compound; space group; case; functional; remark; result
CsRbGe2Cl6; Pm; -0.8% uniaxial strain along [100]; PBEsol; doubtful; orientationally averaged effective hole mass (harmonic average) 2.025 m0
Y2GeSiO7; Cm; +1% (010) biaxial strain; r²SCAN; doubtful; orientationally averaged effective hole mass (harmonic average) 2.598 m0
lanthanum scandium oxide (LaScO3); P3m1; at a pressure of 4 GPa; PBE; -; orientationally averaged effective hole mass (harmonic average) 2.023 m0
ordered W0.5Mo0.5O2; P-6m2; -3% (0001) biaxial strain; MS2; -; orientationally averaged effective hole mass (harmonic average) 0.565 m0
ordered Cd0.5Zn0.5Se; P3m1; cell parameters taken from CdZnS2; PBE; -; orientationally averaged effective hole mass (harmonic average) 0.274 m0
ordered MnS0.5Te0.5; Pm; under uniaxial strain of +1.5% in the [100] direction, other dimensions fixed; PBEsol; doubtful: the gap is so narrow that the bands may be inverted; orientationally averaged effective hole mass (harmonic average) 0.531 m0
ordered Ge0.5Si0.5C; P-4m2; -2.25% biaxial (001) strain at constant perpendicular cell length; PBE; -; "orientationally averaged effective hole mass (harmonic average) 0.418 m0; E(ε) − E(0) 17.38 meV atom⁻¹; mean in-plane normal stress in the tension-positive convention -11.43 GPa"
B4N3P; R-3m; +4.5% shear, axes [1-100] and [11-20]; GFN1-xTB (tight binding); doubtful; orientationally averaged effective hole mass (harmonic average) 1.590 m0
yttrium scandium aluminum nitride (YSc2Al3N6); C2/m; -2% (001) biaxial strain; r²SCAN; -; orientationally averaged effective hole mass (harmonic average) 0.462 m0
ordered NaTa0.5Nb0.5O3; C2; -; r2SCAN+rVV10; -; orientationally averaged effective hole mass (harmonic average) 2.540 m0
KAlHf2O6; P4/mmm; -; r²SCAN; doubtful; orientationally averaged effective hole mass (harmonic average) 1.912 m0
ordered Mg0.4Zn0.6O; Cm; +1% uniaxial strain parallel to [100]; LDA; doubtful; orientationally averaged effective hole mass (harmonic average) 0.729 m0
BaSrTi2O6; Imm2; -; PBE; doubtful; orientationally averaged effective hole mass (harmonic average) 1.241 m0
TiGe3O8; C2/m; -1% (010) biaxial strain; r²SCAN; -; "orientationally averaged effective hole mass (harmonic average) 1.404 m0; E(ε) − E(0) 2.826 meV atom⁻¹; mean in-plane normal stress in the tension-positive convention -4.293 GPa"
bridgmanite (MgSiO3); -; +1.5% uniaxial strain parallel to [100]; mBJ; -; orientationally averaged effective hole mass (harmonic average) 1.706 m0
NaLiCrO4; Cmcm; -; optB88-vdW; -; orientationally averaged effective hole mass (harmonic average) 2.941 m0
K2Na2OCl2; I4/mmm; -; r²SCAN; doubtful; orientationally averaged effective hole mass (harmonic average) 1.597 m0
La2S2Te; P-3m1; cell parameters taken from Nd2S2Te; PBE; -; orientationally averaged effective hole mass (harmonic average) 0.491 m0
Li3As2SbO6; C2/m; -; PBE+U; -; orientationally averaged effective hole mass (harmonic average) 1.397 m0
NaLaScNbO6; C2/m; +2% uniaxial strain parallel to [100]; r²SCAN; doubtful; orientationally averaged effective hole mass (harmonic average) 3.214 m0
zinc indium gallium oxide (Zn3InGaO6); R3m; -; LDA; -; orientationally averaged effective hole mass (harmonic average) 0.508 m0
scandium iron oxide (ScFe3O6); R3; -; vdW-DF-cx; -; "orientationally averaged effective hole mass (harmonic average) 1.462 m0; highest spin moment of any atom 3.759 Bohr magnetons"
MgGeO2; P4mm; -; PBE+D3(BJ); -; orientationally averaged effective hole mass (harmonic average) 1.245 m0
Mg2TiGeO6; R3; +3.6% (0001) biaxial strain; RPBE; -; "orientationally averaged effective hole mass (harmonic average) 1.151 m0; E(ε) − E(0) 30.05 meV atom⁻¹; mean in-plane normal stress in the tension-positive convention 11.93 GPa"
lithium lanthanum tungsten sulfide (LiLaW2S8); I-4; -; PBEsol; -; orientationally averaged effective hole mass (harmonic average) 1.304 m0
barium indium telluride (BaIn2Te4); -; two-dimensional crystal; LDA; -; orientationally averaged effective hole mass (harmonic average) 0.312 m0
Ag4SiCO6; C2; -; PBE; doubtful; orientationally averaged effective hole mass (harmonic average) 4.052 m0
HfGe2SiO8; C2/m; -; r²SCAN; -; orientationally averaged effective hole mass (harmonic average) 1.571 m0
Hg3S2Se; C2; -; PBE+D3; -; "orientationally averaged effective hole mass (harmonic average) 1.223 m0; arithmetic mean of the Voigt and Reuss shear moduli 13.22 GPa; aggregate Young's modulus Y (VRH) 33.06 GPa; ν_VRH 0.251; longitudinal wave speed c_L in a polycrystal 2.187 km/s"
ordered WS0.25Se1.5Te0.25; Cm; -1.5% (100) biaxial strain; r2SCAN+D3(BJ); -; "orientationally averaged effective hole mass (harmonic average) 1.008 m0; E(ε) − E(0) 7.162 meV atom⁻¹; mean in-plane normal stress in the tension-positive convention -3.694 GPa"
ordered SnS1.25Se0.75; R3m; +1.6% biaxial (0001) strain at constant perpendicular cell length; PBE; doubtful; orientationally averaged effective hole mass (harmonic average) 0.892 m0
Mo2SeTe3; P-6m2; -; LDA; -; orientationally averaged effective hole mass (harmonic average) 1.481 m0